Calculated properties

Q: What does PBEsol on r2SCAN+rVV10 geometries give for a free-standing (111) film of 6 cation layers cut from polar orthorhombic (Pca21) ZrO2 (polar axis c, with 1 × (OH⁻ added on the positive face and H⁺ added on the negative face), doped with 1 La for Zr and 1 interstitial H per 46 Å² cell, dopants in the outermost cation layer at the polarization's negative face) (remark: the same calculation in r2SCAN+rVV10 missed its lab check)?
A: The segregation energy from the film's middle (negative if favorable) is -1.896 eV per La.

Task: estimate the LDA on r2SCAN+rVV10 geometries result for a substrate-free Hf0.5Zr0.5O2 film with a thickness of 6 cation layers, cut parallel to the (111) plane of the polar Pca21 crystal (polar axis c, Hf and Zr in alternate planes, 1×2 cell, with 2 × (OH⁻ added on the positive face and H⁺ added on the negative face), doped with 2 La for Hf and 1 O vacancy per 91 Å² cell, dopants in the outermost cation layer at the polarization's positive face) (remark: the same calculation in r2SCAN+rVV10 missed its lab check; includes a lasting rearrangement of the host).
Answer: segregation energy from the film's middle (negative if favorable) -2.335 eV per La

Task: estimate the LDA on r2SCAN+rVV10 geometries result for a substrate-free HfO2 film with a thickness of 6 cation layers, cut parallel to the (111) plane of the polar Pca21 crystal (polar axis c, with 1 × (OH⁻ added on the positive face and H⁺ added on the negative face), doped with 2 La for Hf and 1 O vacancy per 45 Å² cell, dopants in the outermost cation layer at the polarization's positive face) (remark: the same calculation in r2SCAN+rVV10 missed its lab check).
Answer: segregation energy from the film's middle (negative if favorable) -1.487 eV per La